First-principles data

Within HISS, a Ge dangling bond (backed by three Ge) with added OH near the interface of HfO2 on Ge(001) (0.6 Å into the Ge from interface 2, the lower (001) face of Ge against HfO2) (remark: one site in one model; one charge is only metastable; a lower structure may be missing; the passivant also bonds to other atoms; the passivant doesn't stay bonded at the defect; the defect moves or rebonds away from this site; a nearby site is lower; a lower state of another sort isn't counted; its depth differs with its charge; the same calculation in HSE06 missed its lab check) is found to have an energy of the 0/-2 charge transition level above the valence-band maximum of germanium of 1.29 eV.
N incorporated in place of trivalent Ge (bonded to three Ge) near the interface of the GeO2/Ge(001) stack (1.4 Å from interface 2 on the Ge side) was studied in r2SCAN (remark: one site in one model; the same calculation in HSE06 missed its lab check), where its energy of the 0/-2 charge transition level above the valence-band maximum of germanium equals 0.12 eV.